At the r2SCAN+SOC level, In4Co4BiSb3 (space group P-43m) (+2% uniaxial strain along [110]) shows a density of states within about 0.4 eV of the Fermi level of 0.747 states/eV per atom, an energy relative to the unstrained cell of 2.272 meV/atom and a uniaxial stress, positive in tension of 1.854 GPa.